{"compound": "ordered K0.5Li0.5NbO3", "space_group": "R3, No. 146", "method": "DFT (PBEsol)", "remark": "doubtful", "mean electron effective mass [m_e]": 2.10}